DFT results

Within DFT-LDA, MgGeSe3 in R-3, #148 is found to have a formation energy from the elements of -0.53 eV per atom.

CdZn4Te4S in I-4 was studied in PET-MAD-S 1.6 (machine-learned potential), where its formation energy from the elements equals -0.64 eV per atom.

Within GGA-PBEsol, BaNiSi2 in R3m, #160 is found to have a formation energy from the elements of -0.52 eV per atom.

Within r²SCAN, AgYSn2 in P4/mmm, #123 is found to have a formation energy from the elements of -0.45 eV per atom.

YCuSSe in P3m1, #156 was studied in rSCAN (remark: doubtful: it includes the strain energy of another functional's geometry), where its formation energy from the elements equals -1.53 eV per atom.

Within MS0, In2AlP2As in P-3m1, #164 is found to have a formation energy from the elements of -0.08 eV per atom.

Pb4CdTe2Se3 in Cm, #8 was studied in HSE, where its formation energy from the elements equals -0.52 eV per atom.

Within rSCAN, CdRhNiPb in F-43m (remark: doubtful: it includes the strain energy of another functional's geometry) is found to have a formation energy from the elements of 0.05 eV per atom.

Within DFT-LDA, SrCuGa2Sn in Imm2, #44 is found to have a formation energy from the elements of -0.42 eV per atom.

PdSb2 in Pnnm, #58 was studied in DFT-LDA (remark: doubtful: it includes the strain energy of another functional's geometry), where its formation energy from the elements equals -0.35 eV per atom.

K2CaCdSb2 in P-4m2 was studied in HSE, where its formation energy from the elements equals -0.73 eV per atom.

Li6SbAs in P4/nmm, #129 ((2,2) superlattice) was studied in GGA-PBEsol, where its formation energy from the elements equals -0.67 eV per atom.

Sc3In3Ga2N8 in P2/m, #10 was studied in DFT-LDA (remark: doubtful: it includes the strain energy of another functional's geometry), where its formation energy from the elements equals -1.10 eV per atom.

Within HSE, TaMoZn4 in F-43m, #216 (remark: doubtful: it includes the strain energy of another functional's geometry) is found to have a formation energy from the elements of -0.07 eV per atom.

Within DFT-LDA, W2Ru3Cu3 in Amm2, #38 (remark: doubtful: it includes the strain energy of another functional's geometry) is found to have a formation energy from the elements of 0.16 eV per atom.

Cu3As in P6322 was studied in GGA-PBEsol, where its formation energy from the elements equals 0.21 eV per atom. Measurements on Cu3As (phase not stated) find a formation enthalpy of -2.8 kcal/mol (298 K).

TiW2MoSi8 in Pmmm, #47 was studied in PET-OMat-S (machine-learned potential), where its formation energy from the elements equals -0.39 eV per atom.

Sn5GeAs6 in Cm, #8 was studied in optB86b-vdW (remark: doubtful: it includes the strain energy of another functional's geometry), where its formation energy from the elements equals -0.04 eV per atom.

CaHfIrAl in F-43m, #216 was studied in BLYP (remark: doubtful: it includes the strain energy of another functional's geometry), where its formation energy from the elements equals -0.53 eV per atom.

Ga2AlSbAs2 in Cm was studied in r²SCAN, where its formation energy from the elements equals -0.40 eV per atom.

Within DFT-LDA, ScZrGa4 in F-43m is found to have a formation energy from the elements of -0.56 eV per atom.

HgIn2Te3Se in Cm, #8 was studied in GGA-PBEsol, where its formation energy from the elements equals -0.29 eV per atom.

Sn7STe6 in R-3m was studied in GGA-PBEsol, where its formation energy from the elements equals -0.31 eV per atom.

Within vdW-DF-cx, LuBrI2 in P21/m (remark: doubtful: it relaxed to a cell whose proportions differ from the given one's by over 8%) is found to have a formation energy from the elements of -2.05 eV per atom.

Within HSE, Mo3Rh in Immm is found to have a formation energy from the elements of 0.11 eV per atom.

MnC2N2S2 in P-1, #2 was studied in DFT-LDA (remark: doubtful: it includes the strain energy of another functional's geometry), where its formation energy from the elements equals 0.10 eV per atom.

Within DFT-LDA, CdSn2O2Br2 in C2/m (remark: doubtful: it includes the strain energy of another functional's geometry) is found to have a formation energy from the elements of -1.32 eV per atom.

Within LAK, Hf2N2Se in P-3m1, #164 (remark: doubtful: it includes the strain energy of another functional's geometry) is found to have a formation energy from the elements of -1.85 eV per atom.

Within r²SCAN, PdZnAgCu in P4mm, #99 is found to have a formation energy from the elements of -0.11 eV per atom.

Within GGA-PBEsol, HfScCu in P4/nmm is found to have a formation energy from the elements of -0.13 eV per atom.

Within r²SCAN, Sr2SnSiGe in Pm, #6 is found to have a formation energy from the elements of -0.58 eV per atom.

Ga3P2Sb in Cm was studied in GGA-PBEsol, where its formation energy from the elements equals -0.25 eV per atom.